Computed values

PBEsol gives Cd4SSe2Te [R3m] (biaxial ε_∥ = +1%, (10-10) plane) a min. optical phonon freq. at Γ (imag. as negative) of 24.30 cm⁻¹.

PET-OMAD-S (machine-learned potential) predicts that the hafnium titanium nitride Hf2TiN2 [R-3m] (sheared by +3.38% between the [0001] and [1-100] axes) has a min. optical phonon freq. at Γ (imag. as negative) of 64.38 cm⁻¹.

PBEsol predicts that the calcium indium lead bromide CaIn2PbBr6 [R3] (uniaxially strained by +3% along [0001], zero transverse strain) has a min. optical phonon freq. at Γ (imag. as negative) of 34.95 cm⁻¹, a direction-averaged optical dielectric constant of 4.351, a directionally averaged long-wavelength refractive index of 2.086 and a birefringence n_∥ − n_⊥ relative to the optic axis of -0.024.

r²SCAN predicts that the strontium silver zinc phosphide Sr3Ag2Zn2P4 [P-3m1] has a min. optical phonon freq. at Γ (imag. as negative) of 51.27 cm⁻¹.